Calculated properties

Task: estimate the GW (G₀W₀@r²SCAN) result for trigonal ZrS2O6 (P-3m1).
Answer: computed minimum direct band gap 6.222 eV

Task: estimate the MGGAC result for triclinic C2ClNO (P-1).
Answer: computed minimum direct band gap 4.240 eV

Task: estimate the PBEsol+D3(BJ) result for orthorhombic beryllium silicon nitride (ε_biax = +1.5% in the (001) plane).
Answer: computed minimum direct band gap 5.222 eV

Q: What does HSE06 give for orthorhombic calcium cadmium titanium oxide CaCdTi4O8 (Amm2) (remark: doubtful)?
A: The computed minimum direct band gap is 1.057 eV.

Q: What does PBEsol give for orthorhombic scandium bismuth oxide Sc3BiO7 (Cmcm)?
A: The computed minimum direct band gap is 1.665 eV.

Q: What does MS-PBEl give for orthorhombic cesium potassium antimonide CsKSb3 (Fmmm) (remark: doubtful: the gap is so narrow that the bands may be crossed or inverted)?
A: The computed minimum direct band gap is 0.191 eV.

Task: estimate the LDA result for trigonal Sn3Cl4Br2 (P-3m1).
Answer: computed minimum direct band gap 2.115 eV

Q: What does PBEsol give for rhombohedral lithium calcium silver chloride LiCa2AgCl6 (R3) (at 2 GPa)?
A: The computed minimum direct band gap is 3.776 eV.

Task: estimate the DD-PBE0 result for monoclinic C6Cl4O2 (P21/c) (at 1.5 GPa).
Answer: computed minimum direct band gap 3.389 eV

Q: What does evGW@r²SCAN give for hexagonal sodium carbonate (P63/mmc) (ε_biax = -0.5% in the (0001) plane)?
A: The computed minimum direct band gap is 7.233 eV.

Q: What does HSE06 give for 4H-zinc selenide (initial structure: P63mc, variant 2)?
A: The computed minimum direct band gap is 2.449 eV.
In the lab, ZnSe (F-43m) shows a band gap of 2.8 eV (bulk).

Task: estimate the HSE06+D3 result for orthorhombic silicon diselenide (Ibam) (under uniaxial strain of +0.75% in the [100] direction).
Answer: computed minimum direct band gap 3.225 eV and directionally averaged hole effective mass (harmonic mean) 1.441 m_e